DFT results

Mn8 Ta1 Ti3 (space group #156) by DFT (r2SCAN) => energy of formation -0.12 eV per atom
Al2 La1 Pd2 (space group #129) by DFT (r2SCAN) => energy of formation -0.89 eV per atom
Al3 Nb2 Pt1 (space group #194) by DFT (r2SCAN) => energy of formation -0.77 eV per atom
H2 N1 Pa1 (space group #59) by DFT (r2SCAN) => energy of formation -1.05 eV per atom
Ag3 Ba4 Sn1 (space group #25) by DFT (r2SCAN) => energy of formation -0.39 eV per atom
GeIrSe4 (space group C2/m) by r2SCAN+rVV10 => energy of formation -0.31 eV per atom
Br1 Cl3 Pu1 (space group #63) by r2SCAN+rVV10 => energy of formation -1.95 eV per atom
Au2 Mg4 Zn1 (space group #166) by DFT (r2SCAN) => energy of formation -0.43 eV per atom